the gas-phase dissociative ionization e⁻ + GeH2(NMe2)2 → GeH2(NMe2) + NMe2⁺ (rearranged) + 2 e⁻ was studied in ωB97M-V//ωB97X-D3(BJ) (remark: not checked against measurements), where its thermochemical onset at 0 K equals 8.72 eV.
the gas-phase dissociative electron attachment e⁻ + LaH(iPr)2 → La(iPr)2⁻ + H was studied in CCSD(T)//ωB97X-D3(BJ) (remark: not checked against measurements; spin-contaminated), where its thermochemical onset at 0 K equals 2.29 eV.
the gas-phase dissociative ionization e⁻ + PdMe2(PMe3) → PdMe2 + PMe3⁺ + 2 e⁻ was studied in PBE0-D3(BJ)//ωB97X-D3(BJ) (remark: not checked against measurements), where its thermochemical onset at 0 K equals 8.95 eV.
Within CCSD(T)//ωB97X-D3(BJ), the gas-phase dissociative electron attachment e⁻ + BMe3(SMe2) → BMe2(SMe2) + CH3⁻ (remark: not checked against measurements) is found to have a thermochemical onset at 0 K of 3.76 eV.
Within PBE0-D3(BJ)//ωB97X-D3(BJ), the gas-phase dissociative electron attachment e⁻ + MgCp2(OH2) → MgCp2⁻ + H2O (remark: not checked against measurements) is found to have a thermochemical onset at 0 K of 0.47 eV.
Within CCSD(T)//ωB97X-D3(BJ), the gas-phase dissociative ionization e⁻ + GeEtCl3 → GeCl3 + C2H5⁺ + 2 e⁻ (remark: not checked against measurements) is found to have a thermochemical onset at 0 K of 11.45 eV.
Within B2GP-PLYP-D3(BJ)//ωB97X-D3(BJ), the gas-phase dissociative ionization e⁻ + SbCl2(OtBu) → SbCl(OtBu)⁺ + Cl + 2 e⁻ (remark: not checked against measurements) is found to have a thermochemical onset at 0 K of 10.74 eV.
Within B2GP-PLYP-D3(BJ)//ωB97X-D3(BJ), the gas-phase dissociative electron attachment e⁻ + MgCp(OSiMe3) → Mg(OSiMe3) + Cp⁻ (remark: not checked against measurements) is found to have a thermochemical onset at 0 K of 1.72 eV.
Within ωB97M-V//ωB97X-D3(BJ), the gas-phase dissociative ionization e⁻ + AlH(NMe2)2 → AlH(NMe2) + NMe2⁺ (rearranged) + 2 e⁻ (remark: not checked against measurements) is found to have a thermochemical onset at 0 K of 9.75 eV.
the gas-phase dissociative ionization e⁻ + SeCl(NiPr2) → SeCl + NiPr2⁺ (rearranged) + 2 e⁻ was studied in r²SCAN-D4//ωB97X-D3(BJ) (remark: not checked against measurements), where its thermochemical onset at 0 K equals 6.92 eV.
Within CCSD(T)//ωB97X-D3(BJ), the gas-phase dissociative ionization e⁻ + Rh(NMe2) → Rh + NMe2⁺ (rearranged) + 2 e⁻ (remark: not checked against measurements; a ground state's spin is unsure; an atom's spin-orbit lowering may be too small) is found to have a thermochemical onset at 0 K of 7.99 eV.
Within ωB97M-V//ωB97X-D3(BJ), the gas-phase ion-pair formation e⁻ + MoCl5(NiPr2) → MoCl4(NiPr2)⁺ + Cl⁻ + e⁻ (remark: not checked against measurements; spin-contaminated) is found to have a thermochemical onset at 0 K of 5.63 eV.